{"compound": "Br6Mn2Pb", "space_group": "C2/m, #12", "system": "2D sheet, 2 layers thick", "method": "r2SCAN+D3(BJ)", "⟨d_NN⟩ [angstrom]": 2.722, "distance between the outermost atomic planes [angstrom]": 9.711, "mean layer spacing [angstrom]": 6.356}
{"compound": "Sb2SSe2", "space_group": "R3m", "system": "sheet, 2 layers", "method": "r2SCAN+D3(BJ)", "remark": "doubtful", "electron affinity [eV]": 5.4}
{"compound": "Mo2S2SeTe", "space_group": "P3m1, #156", "system": "substitutional chlorine impurity at the selenium site, 1-in-4 replacement", "method": "r2SCAN+D3(BJ)", "a-axis length [angstrom]": 3.295, "c [angstrom]": 12.81, "⟨d⟩ from the doped site to its 3 NNs [angstrom]": 2.531, "volumetric strain based on volume per atom [%]": -0.157}
{"compound": "tetragonal AsCu3S4", "system": "substitutional platinum impurity at the copper site (site 1 of 2), 1-in-12 replacement", "method": "DFT (PBEsol)", "mean density of states in a window of roughly ±0.4 eV centred on E_F [states/eV per atom]": 0.340}
{"compound": "CaF6NaY", "space_group": "P3, #143", "system": "neutral fluorine vacancy (next to 1 Ca, 8 F, 1 Na and 2 Y), 27-atom simulation cell, with respect to the elemental phases", "method": "DFT (PBEsol)", "defect formation enthalpy ΔH_f [eV]": 6.5}
{"compound": "MoNiB2", "space_group": "Pnma", "method": "DFT (PBEsol)", "bulk modulus [GPa]": 283}
{"compound": "NbTaV10", "space_group": "C2/m, #12", "method": "PET-OMAD-S (machine-learned potential)", "bulk modulus [GPa]": 164}
{"compound": "C6Hf5Ti", "space_group": "P-3m1, #164", "system": "substitutional manganese impurity at the hafnium site (site 3 of 3), 1-in-20 replacement", "method": "DFT (PBEsol)", "mean density of states in a window of roughly ±0.4 eV centred on E_F [states/eV per atom]": 0.168, "spin polarization ratio near the Fermi energy [%]": 2.30, "net spin magnetization integrated over the cell [Bohr magnetons]": 2.699, "maximum spin magnetic moment on a single atom [Bohr magnetons]": 2.431}